Calculated properties

Task: estimate the GLLB-SC result for monoclinic ZnCd2Cl6 [No. 12] ((010) biaxial strain, ε = +0.8%).
Answer: me* 0.44 mₑ

Q: What does GGA-PBE give for PbCsCl2Br perovskite [No. 123] (ε_[100] = -1%, uniaxial)?
A: The me* is 0.22 mₑ.

Task: estimate the GLLB-SC result for a 2D sheet of Mg2Br3Cl.
Answer: me* 0.40 mₑ

Task: estimate the r²SCAN result for perovskite calcium titanate [No. 62] (+2% equibiaxial strain in (001), other strain components zero).
Answer: me* 0.76 mₑ

Q: What does rSCAN give for tetragonal MgSr2Ge2O7 [No. 113] (ε_[001] = -0.5%, uniaxial)?
A: The me* is 0.42 mₑ.

Q: What does GGA-PBEsol give for trigonal ZrHf2O6 [No. 164] (cell parameters taken from Hf2TiO6)?
A: The me* is 0.82 mₑ.

Q: What does PBEsol+D3(BJ) give for trigonal Ga4TeSe3 [No. 156] (under 4 GPa pressure)?
A: The me* is 0.28 mₑ.

Q: What does r²SCAN give for monoclinic MgSnO2 [No. 11]?
A: The me* is 0.63 mₑ.

Task: estimate the rev-vdW-DF2 result for Cd2PCl [P4mm].
Answer: me* 0.24 mₑ

Task: estimate the GGA-PBEsol result for trigonal Zn6S2Se3Te [No. 156] ([0001], [1-100] shear strain component = +3%) (remark: doubtful: the gap is so narrow that the bands may be inverted).
Answer: me* 0.11 mₑ

Task: estimate the RPBE result for orthorhombic TiLi4S3O [No. 36].
Answer: me* 2.95 mₑ

Task: estimate the rVV10 result for CrMo3O12 [Pm] (+0.5% uniaxial strain along [010]) (remark: doubtful: the k-points may have missed a band edge, or a crossing of bands).
Answer: me* 1.65 mₑ

Task: estimate the LAK result for ZrSi2O6 [C222].
Answer: me* 0.57 mₑ

Q: What does GGA-PBEsol give for monoclinic Zr3GeSi2N8 [No. 6]?
A: The me* is 0.45 mₑ.

Task: estimate the r2SCAN+D3(BJ) result for trigonal Al8Te4Se3S [No. 156] ((0001) biaxial strain, ε = -1.2%).
Answer: me* 0.61 mₑ

Task: estimate the GGA-PBE result for Ba3Ti2SnO9 [Cmmm] (at 10 GPa) (remark: doubtful).
Answer: me* 1.46 mₑ

Q: What does GGA-PBE give for hexagonal magnesium sulfide [No. 186]?
A: The me* is 0.26 mₑ.

Task: estimate the r2SCAN+D3(BJ) result for trigonal AlGa2As3 [No. 156] (cell parameters taken from Ga2AlP3).
Answer: me* 0.34 mₑ

Q: What does AM05 give for NaBCl4 [Cmcm]?
A: The me* is 0.47 mₑ.

Task: estimate the PBE+D3(BJ) result for trigonal Sn3S5Se [No. 156] (ε_[11-20] = +2%, uniaxial).
Answer: me* 0.37 mₑ

Q: What does GGA-PBE give for rhombohedral Sc2GaInN4 [No. 160] ((0001) biaxial strain, ε = -3%)?
A: The me* is 0.23 mₑ.

Task: estimate the GGA-PBE result for tetragonal Sc2MgO4 [No. 139].
Answer: me* 0.87 mₑ

Task: estimate the GGA-PBE result for orthorhombic WTiLi2O6 [No. 25] (remark: doubtful).
Answer: me* 0.56 mₑ

Task: estimate the GGA-PBEsol result for triclinic lithium ditungstate [No. 2] ((001) biaxial strain, ε = -1%).
Answer: me* 3.32 mₑ